Simulation summary

When rhombohedral Ca₂LaNbO₆ [R3, #146] (-1% biaxial strain in the (0001) plane) is calculated with r2SCAN+rVV10, the theoretical electronic band gap is 4.22 eV. We ran DD-r2SCANH on kesterite Ag2ZnGeS4 [I-4] and found that its theoretical minimum direct band gap is 2.458 eV. In experiments on Ag2ZnGeS4 (tetragonal, I-42m), the band gap is 2.5 eV. When D022 tantalum trialuminide (-1.5% biaxial strain in the (100) plane, other dimensions held) is calculated with DFT-PBEsol (remark: without LO-TO splitting), the top zone-centre optical mode is 375 cm⁻¹. When Au2Al2SeS3 [P1] is calculated with DFT-HSE06, the formation enthalpy is -0.74 eV per atom. We ran DFT-HSE06 on ScRhCu2 [P4/mmm] and found that its elastic stiffness c13 is 103.6 GPa, its elastic stiffness c33 is 196.7 GPa, its elastic stiffness c44 is 85.14 GPa, its isotropic Poisson ratio (VRH) is 0.315, its aggregate compressional wave velocity V_P is 5.188 km/s and its polycrystalline shear wave velocity is 2.698 km/s. We ran DFT-HSE06 on tetragonal Zr₂AgGa [P4/mmm, #123] and found that its D(E) averaged from about 0.2 eV below to about 0.2 eV above E_F is 0.628 states/eV per atom and its avg. Fermi velocity v_F is 4.451 10⁵ m/s. We ran DFT (LDA) on trigonal Ti₂VAlC₂ [P3m1, #156] (remark: doubtful: it includes the strain energy of another functional's geometry) and found that its formation enthalpy is -0.79 eV per atom. We ran SevenNet-0 (machine-learned potential) on rhombohedral Ga₅N₂As₂Sb [R3m, #160] (+2% biaxial strain in the (0001) plane) and found that its E(ε) − E(0) is 5.041 meV per atom and its mean in-plane stress (negative in compression) is 2.060 GPa. When CsCl-type cobalt monosilicide (-2.25% biaxial strain in the (001) plane) is calculated with WC, the net magnetic moment μ is 0.23 Bohr magnetons per atom. We ran DFT-PBEsol on rhombohedral W₄Mo₃ [R-3m, #166] and found that its volume is 15.5 A^3/atom. We ran DFT-r2SCAN on Ag4SiGeSeS5 [Cm] and found that its frequency of the highest optical mode at Γ in the computed cell is 560.9 cm⁻¹ and its formation energy referenced to the Cm phases of Ag₄SiGeSe₆ and Ag₄SiGeS₆ is -6.693 meV per atom. When rock-salt lead selenide [Fm-3m, #225] (+1.2% biaxial strain in the (110) plane) is calculated with DFT-PBEsol, the E(ε) − E(0) is 2.439 meV per atom and the mean in-plane stress (negative in compression) is 1.156 GPa. When orthorhombic In₄BSb₅ [Imm2, #44] is calculated with PET-OMAD-S (machine-learned potential), the isotropic shear modulus μ (Hill approximation) is 21.40 GPa, the modulus of elasticity (Hill average) is 55.77 GPa, the isotropic Poisson ratio (VRH) is 0.303, the hardness (Vickers, empirical estimate) is 3.231 GPa, the aggregate compressional wave velocity V_P is 3.590 km/s and the polycrystalline shear wave velocity is 1.908 km/s. When Lu2O2Se [P-3m1] is calculated with sX-LDA, the theoretical electronic band gap is 2.63 eV. When tetragonal platinum(II) sulfide is calculated with DFT-PBEsol, the lowest q = 0 optical phonon frequency ν_opt (minus sign if imaginary) is 105.9 cm⁻¹. When monoclinic ZrPb₂ [P2₁/m, #11] is calculated with DFT-r2SCAN, the D(E) averaged from about 0.4 eV below to about 0.4 eV above E_F is 0.383 states/eV per atom.